DFT results

CdSnPAs [R3m] by PBEsol (remark: doubtful: differences from other cells or methods may come from unequal k-meshes, smearings or other settings; without LO-TO splitting) => highest zone-center phonon 315 cm⁻¹